{"compound": "As₂Ca₄Te₃Zn₂", "space_group": "P-3m1, no. 164", "system": "(01-13) face", "method": "r²SCAN+rVV10", "valence band maximum below the vacuum level [eV]": 4.5}
{"compound": "HfBi", "space_group": "P4/nmm", "method": "r2SCAN", "calculated density [g/cc]": 11.35, "decomposition energy (negative if stable) [meV per atom]": 97, "E_coh [eV per atom]": 4.47, "D(EF) [per eV per atom]": 0.47}
{"compound": "GaLaN₈Si₅", "space_group": "Cm, no. 8", "method": "HSE06", "E_form [eV per atom]": -1.1}
{"compound": "Ag₂Se₃Si", "space_group": "Imm2, no. 44", "system": "(1 0 0) face", "method": "r2SCAN", "valence band maximum below the vacuum level [eV]": 5.5}
{"compound": "luzonite AlAs₄Ga₃", "method": "the study of doping limits (r²SCAN, against HSE06's band edges)", "n-type pinning energy below the CBM [eV]": -0.22, "p-type Fermi-level pinning energy above the valence-band maximum [eV]": -0.59}
{"compound": "AlGaRu", "space_group": "P4/nmm, no. 129", "method": "r2SCAN", "total magnetic moment per atom [μ_B/atom]": 0.0}
{"compound": "B2 MgRh", "system": "(3 1 0) face", "method": "r2SCAN", "surface energy per unit area [J m-2]": 1.8}
{"compound": "MoV", "space_group": "Pm-3m, no. 221", "system": "(1 1 1) face", "method": "r2SCAN", "surface energy per unit area [J m-2]": 3.2}